First-principles data

Q: What does MACE-MPA-0 (machine-learned potential) give for SrSnZr2O6 [R3]?
A: The c44 is 28.32 GPa, the Poisson's ratio νH in the Hill approximation is 0.323, the longitudinal wave speed cL in a polycrystal is 4.422 km/s, the transverse elastic wave velocity in the polycrystal is 2.261 km/s and the θD^el is 298.1 K.

Task: estimate the PET-OMat-S (machine-learned potential) result for Mg3Cu4In [I4/mmm].
Answer: c44 64.38 GPa, Poisson's ratio νH in the Hill approximation 0.284, longitudinal wave speed cL in a polycrystal 4.625 km/s, transverse elastic wave velocity in the polycrystal 2.539 km/s and θD^el 336.3 K

Task: estimate the PET-OMat-S (machine-learned potential) result for LiHg2GaTe4 [I-42m].
Answer: c44 19.40 GPa, Poisson's ratio νH in the Hill approximation 0.299, longitudinal wave speed cL in a polycrystal 2.794 km/s, transverse elastic wave velocity in the polycrystal 1.495 km/s and θD^el 153.8 K

Task: estimate the HSEsol result for L21 Co2FeIn.
Answer: c44 95.69 GPa, largest atomic spin magnetic moment 3.318 μ_B, Poisson's ratio νH in the Hill approximation 0.151, longitudinal wave speed cL in a polycrystal 4.269 km/s, transverse elastic wave velocity in the polycrystal 2.738 km/s and θD^el 375.3 K